DFT results

## a shorted capacitor of tetragonal (P4mm) PbTiO3 (001) between Ir-ended IrAl(001) electrodes, 17 cation planes thick, ending in TiO2, CsCl-type IrAl strained to fit the film, abrupt single-domain model
RPBE on r2SCAN+rVV10 geometries results
remark: the same calculation in HSE06 missed its lab check; the electrode is strained by up to 8.3%; carriers spilled into the film in r2SCAN+rVV10, so barriers and fields reflect a pinned band edge, not the interface
φ_Bn at the interface where P points from the electrode into the film: 0.56 eV
electron SBH at the interface on the head side of the polarization vector: -0.25 eV
Φ_p (P pointing away from the interface): 1.18 eV
hole injection barrier at the electrode to which the polarization points: 2.00 eV

## (001)-oriented polar orthorhombic Hf₀.₅Zr₀.₅O₂ (space group Pca2_1) between short-circuited (110)-oriented molybdenum electrodes, t = 8 cation layers, ordered alloy, ε_xx = ε_yy = -1%, bcc Mo strained to film, monodomain, abrupt interfaces, P = 0 for cubic fluorite
LDA on r2SCAN+rVV10 geometries results
remark: the same calculation in HSE06 missed its lab check
φ_Bn at the interface where P points from the electrode into the film: 1.59 eV
electron SBH at the interface on the head side of the polarization vector: 1.59 eV
Φ_p (P pointing away from the interface): 2.42 eV
hole injection barrier at the electrode to which the polarization points: 2.42 eV

## a shorted capacitor of tetragonal (P4mm) BaTiO3 (001) between Ag(001) electrodes, 17 cation planes thick, ending in TiO2, fcc Ag strained to fit the film, abrupt single-domain model
r2SCAN+rVV10 results
remark: the same calculation in HSE06 missed its lab check; sensitive to the k-mesh; sensitive to spin; carriers spilled into the film in r2SCAN+rVV10, so barriers and fields reflect a pinned band edge, not the interface
φ_Bn at the interface where P points from the electrode into the film: -0.19 eV
electron SBH at the interface on the head side of the polarization vector: -0.24 eV
Φ_p (P pointing away from the interface): 2.38 eV
hole injection barrier at the electrode to which the polarization points: 2.44 eV

## wurtzite-phase Al₀.₆₇Sc₀.₃₃N(0001) layer between two platinum (111) contacts held at the same potential, 8 cation planes thick, ordered alloy with zigzag chains of the rarer cation, at -1% biaxial strain, fcc Pt strained to fit the film, abrupt single-domain model
PBEsol on r2SCAN+rVV10 geometries results
remark: the same calculation in HSE06 missed its lab check
φ_Bn at the interface where P points from the electrode into the film: 1.67 eV
electron SBH at the interface on the head side of the polarization vector: 2.01 eV
Φ_p (P pointing away from the interface): 1.29 eV
hole injection barrier at the electrode to which the polarization points: 0.95 eV

## shorted FeCAP made of (001)-oriented Pca21 Hf₀.₅Zr₀.₅O₂ and (111)-oriented, titanium-terminated TiN electrodes, 10 cation monolayers, chemically ordered, rocksalt TiN epitaxially strained to the ferroelectric, atomically sharp interfaces, monodomain, P referenced to the Fm-3m fluorite phase
PBEsol with a finer k-mesh on r2SCAN+rVV10 geometries results
remark: the same calculation in HSE06 missed its lab check; the film became distorted at an interface
φ_Bn at the interface where P points from the electrode into the film: 0.68 eV
electron SBH at the interface on the head side of the polarization vector: 0.42 eV
Φ_p (P pointing away from the interface): 3.34 eV
hole injection barrier at the electrode to which the polarization points: 3.60 eV

## a shorted capacitor of wurtzite AlN (0001) between Al(001) electrodes, 8 cation planes thick, fcc Al strained to fit the film, abrupt single-domain model
TASK on r2SCAN+rVV10 geometries results
remark: the same calculation in HSE06 missed its lab check; an electrode reconstructed
φ_Bn at the interface where P points from the electrode into the film: 3.04 eV
electron SBH at the interface on the head side of the polarization vector: 3.14 eV
Φ_p (P pointing away from the interface): 2.97 eV
hole injection barrier at the electrode to which the polarization points: 2.87 eV

## a shorted capacitor of polar (Pca21) Hf0.5Zr0.5O2 (001) between W(110) electrodes, 8 cation planes thick, ordered alloy, bcc W strained to fit the film, single domain, polarization counted from cubic fluorite, with Si in place of all the outermost cations at its top interface, polarized toward the top interface
PBEsol on r2SCAN+rVV10 geometries results
remark: the same calculation in HSE06 missed its lab check
φ_Bn at the interface where P points from the electrode into the film: 1.29 eV
electron SBH at the interface on the head side of the polarization vector: 1.02 eV
Φ_p (P pointing away from the interface): 2.76 eV
hole injection barrier at the electrode to which the polarization points: 3.03 eV

## short-circuited TaN(111)/Al₀.₇₅Sc₀.₂₅N(0001)/TaN(111) capacitor with a wurtzite film and Ta-terminated electrodes, thickness = 8 cation planes, lower-concentration cation in ordered zigzag chains, misfit strain applied to the rock-salt TaN electrodes, abrupt interfaces and a single domain assumed
TASK on r2SCAN+rVV10 geometries results
remark: the same calculation in HSE06 missed its lab check; an electrode reconstructed
φ_Bn at the interface where P points from the electrode into the film: 1.72 eV
electron SBH at the interface on the head side of the polarization vector: 2.02 eV
Φ_p (P pointing away from the interface): 3.06 eV
hole injection barrier at the electrode to which the polarization points: 2.76 eV

## a shorted capacitor of tetragonal (P4mm) PbTiO3 (001) between SrO-ended SrRuO3(001) electrodes, 9 cation planes thick, ending in TiO2, cubic perovskite SrRuO3 strained to fit the film, abrupt single-domain model, polarity named as it started
RPBE on r2SCAN+rVV10 geometries results
remark: the same calculation in HSE06 missed its lab check; the film is so thin that its interfaces distort its middle; the film lost most of its polarization as it relaxed; sensitive to spin
φ_Bn at the interface where P points from the electrode into the film: 0.57 eV
electron SBH at the interface on the head side of the polarization vector: 0.54 eV
Φ_p (P pointing away from the interface): 0.99 eV
hole injection barrier at the electrode to which the polarization points: 1.02 eV

## a shorted capacitor of tetragonal (P4mm) KNbO3 (001) between Pd(001) electrodes, 16 cation planes thick, ending in NbO2 below and KO above, fcc Pd strained to fit the film, abrupt single-domain model, polarized toward the top interface, reached by spontaneous reversal from the opposite polarity
TASK on r2SCAN+rVV10 geometries results
remark: the same calculation in HSE06 missed its lab check; carriers spilled into the film in r2SCAN+rVV10, so barriers and fields reflect a pinned band edge, not the interface
φ_Bn at the interface where P points from the electrode into the film: 0.13 eV
electron SBH at the interface on the head side of the polarization vector: 0.67 eV
Φ_p (P pointing away from the interface): 2.31 eV
hole injection barrier at the electrode to which the polarization points: 1.78 eV

## short-circuited Co(0001)/wurtzite GaN(0001)/Co(0001) capacitor, 8 cation planes thick, hcp Co strained to fit the film, abrupt single-domain model
LDA on r2SCAN+rVV10 geometries results
remark: the same calculation in HSE06 missed its lab check; an electrode reconstructed; in GaN, electron barriers came out too high and hole barriers too low
φ_Bn at the interface where P points from the electrode into the film: 0.64 eV
electron SBH at the interface on the head side of the polarization vector: 1.06 eV
Φ_p (P pointing away from the interface): 1.31 eV
hole injection barrier at the electrode to which the polarization points: 0.89 eV

## short-circuited TiB₂/wz-Al₀.₇₅Sc₀.₂₅N/TiB₂ heterostructure (B-terminated electrodes, all layers (0001)-oriented), 8-cation-layer monodomain film, minority cations ordered in zigzag chains, sharp interfaces, AlB₂-structure TiB₂ electrodes strained to the film lattice
PBEsol with a finer k-mesh on r2SCAN+rVV10 geometries results
remark: the same calculation in HSE06 missed its lab check; the electrode is strained by up to 6.8%
φ_Bn at the interface where P points from the electrode into the film: 1.14 eV
electron SBH at the interface on the head side of the polarization vector: 2.33 eV
Φ_p (P pointing away from the interface): 2.62 eV
hole injection barrier at the electrode to which the polarization points: 1.43 eV

## a shorted capacitor of tetragonal (P4mm) PbZr0.5Ti0.5O3 (001) between Al(001) electrodes, 17 cation planes thick, ending in PbO, ordered alloy, fcc Al strained to fit the film, abrupt single-domain model
PBEsol on r2SCAN+rVV10 geometries results
remark: the same calculation in HSE06 missed its lab check; an electrode reconstructed
φ_Bn at the interface where P points from the electrode into the film: 0.94 eV
electron SBH at the interface on the head side of the polarization vector: 0.31 eV
Φ_p (P pointing away from the interface): 1.46 eV
hole injection barrier at the electrode to which the polarization points: 2.09 eV

## a shorted capacitor of polar (Pca21) HfO2 (111) between V-ended VN(111) electrodes, 6 cation planes thick, rock-salt VN strained to fit the film, abrupt single-domain model, polarization counted from cubic fluorite
PBEsol on r2SCAN+rVV10 geometries results
remark: the same calculation in HSE06 missed its lab check; the electrode is strained by up to 7.3%; an electrode reconstructed
φ_Bn at the interface where P points from the electrode into the film: 1.17 eV
electron SBH at the interface on the head side of the polarization vector: 1.32 eV
Φ_p (P pointing away from the interface): 3.20 eV
hole injection barrier at the electrode to which the polarization points: 3.06 eV

## a shorted capacitor of wurtzite Al0.67Sc0.33N (0001) between Ti-ended TiN(111) electrodes, 12 cation planes thick, ordered alloy with zigzag chains of the rarer cation, rock-salt TiN strained to fit the film, abrupt single-domain model
HSE06 band edges on the r2SCAN+rVV10 line-up results
remark: this method missed its lab check; the electrode is strained by up to 5.6%
φ_Bn at the interface where P points from the electrode into the film: 1.02 eV
electron SBH at the interface on the head side of the polarization vector: 2.09 eV
Φ_p (P pointing away from the interface): 3.26 eV
hole injection barrier at the electrode to which the polarization points: 2.19 eV

## short-circuited TaC(111)/AlN(0001)/TaC(111) capacitor with a wurtzite film and Ta-terminated electrodes, single-domain film of 8 cation layers, sharp interfaces, rocksalt TaC electrodes strained to the film lattice
PBEsol on r2SCAN+rVV10 geometries results
remark: the same calculation in HSE06 missed its lab check
φ_Bn at the interface where P points from the electrode into the film: 2.24 eV
electron SBH at the interface on the head side of the polarization vector: 1.45 eV
Φ_p (P pointing away from the interface): 1.96 eV
hole injection barrier at the electrode to which the polarization points: 2.75 eV

## a shorted capacitor of wurtzite GaN (0001) between Ni(111) electrodes, 8 cation planes thick, fcc Ni strained to fit the film, abrupt single-domain model
PBEsol with a finer k-mesh on r2SCAN+rVV10 geometries results
remark: the same calculation in HSE06 missed its lab check; in GaN, electron barriers came out too high and hole barriers too low
φ_Bn at the interface where P points from the electrode into the film: 0.62 eV
electron SBH at the interface on the head side of the polarization vector: 1.12 eV
Φ_p (P pointing away from the interface): 1.26 eV
hole injection barrier at the electrode to which the polarization points: 0.77 eV

## tetragonal (P4mm) BaTiO₃(001) sandwiched between short-circuited Fe(001) electrodes, thickness 17 cation planes, terminated by BaO, body-centered cubic iron strained to match the ferroelectric, abrupt junctions, single-domain state
LDA on r2SCAN+rVV10 geometries results
remark: the same calculation in HSE06 missed its lab check; sensitive to the k-mesh; carriers spilled into the film in r2SCAN+rVV10, so barriers and fields reflect a pinned band edge, not the interface
φ_Bn at the interface where P points from the electrode into the film: -0.23 eV
electron SBH at the interface on the head side of the polarization vector: -0.24 eV
Φ_p (P pointing away from the interface): 1.98 eV
hole injection barrier at the electrode to which the polarization points: 2.00 eV

## wurtzite-phase AlN(0001) layer between two iridium (001) contacts held at the same potential, 8 cation layers, fcc iridium pseudomorphic to the film, single ferroelectric domain, abrupt junctions
RPBE on r2SCAN+rVV10 geometries results
remark: the same calculation in HSE06 missed its lab check
φ_Bn at the interface where P points from the electrode into the film: 2.69 eV
electron SBH at the interface on the head side of the polarization vector: 3.20 eV
Φ_p (P pointing away from the interface): 1.67 eV
hole injection barrier at the electrode to which the polarization points: 1.15 eV

## (001)-oriented polar orthorhombic HfO₂ (space group Pca2_1) between short-circuited (111)-oriented copper electrodes, monodomain ferroelectric 8 cation layers thick, fcc Cu strained to be commensurate with it, sharp interfaces, zero of polarization at cubic fluorite
RPBE on r2SCAN+rVV10 geometries results
remark: the same calculation in HSE06 missed its lab check; the electrode is strained by up to 5.3%
φ_Bn at the interface where P points from the electrode into the film: 2.36 eV
electron SBH at the interface on the head side of the polarization vector: 2.59 eV
Φ_p (P pointing away from the interface): 2.24 eV
hole injection barrier at the electrode to which the polarization points: 2.01 eV

## BaTiO₃(001) thin-film capacitor (polar tetragonal P4mm phase) with Rh-terminated RhAl(001) electrodes at zero bias (short circuit), 16 cation planes thick, ending in TiO2 below and BaO above, CsCl-type RhAl strained to fit the film, abrupt single-domain model, polarized toward the top interface
HSE06 band edges on the r2SCAN+rVV10 line-up results
remark: this method missed its lab check; the electrode is strained by up to 5.7%
φ_Bn at the interface where P points from the electrode into the film: 0.71 eV
electron SBH at the interface on the head side of the polarization vector: 0.86 eV
Φ_p (P pointing away from the interface): 2.63 eV
hole injection barrier at the electrode to which the polarization points: 2.48 eV

## tetragonal (P4mm) BaTiO₃(001) sandwiched between short-circuited V(001) electrodes, 16 cation planes thick, ending in TiO2 below and BaO above, bcc V strained to fit the film, abrupt single-domain model, polarized away from the top interface, reached by spontaneous reversal from the opposite polarity
HSE06 band edges on the r2SCAN+rVV10 line-up results
remark: this method missed its lab check; the electrode is strained by up to 5.9%; carriers spilled into the film in r2SCAN+rVV10, so barriers and fields reflect a pinned band edge, not the interface
φ_Bn at the interface where P points from the electrode into the film: -0.04 eV
electron SBH at the interface on the head side of the polarization vector: 0.37 eV
Φ_p (P pointing away from the interface): 3.38 eV
hole injection barrier at the electrode to which the polarization points: 2.97 eV

## short-circuited ZrB₂/wz-GaN/ZrB₂ heterostructure (B-terminated electrodes, all layers (0001)-oriented), thickness = 8 cation planes, misfit strain applied to the AlB₂-type ZrB₂ electrodes, abrupt interfaces and a single domain assumed
PBEsol on r2SCAN+rVV10 geometries results
remark: the same calculation in HSE06 missed its lab check; sensitive to the k-mesh; a band edge is near the Fermi level in r2SCAN+rVV10, so carriers may spill into the film; in GaN, electron barriers came out too high and hole barriers too low
φ_Bn at the interface where P points from the electrode into the film: -0.08 eV
electron SBH at the interface on the head side of the polarization vector: 1.16 eV
Φ_p (P pointing away from the interface): 1.96 eV
hole injection barrier at the electrode to which the polarization points: 0.72 eV

## a shorted capacitor of wurtzite Ga0.67Sc0.33N (0001) between Ti(0001) electrodes, 8 cation planes thick, ordered alloy with zigzag chains of the rarer cation, hcp Ti strained to fit the film, single domain
LDA on r2SCAN+rVV10 geometries results
remark: the same calculation in HSE06 missed its lab check; an electrode reconstructed; an interface reacted
φ_Bn at the interface where P points from the electrode into the film: 0.86 eV
electron SBH at the interface on the head side of the polarization vector: 1.40 eV
Φ_p (P pointing away from the interface): 2.23 eV
hole injection barrier at the electrode to which the polarization points: 1.69 eV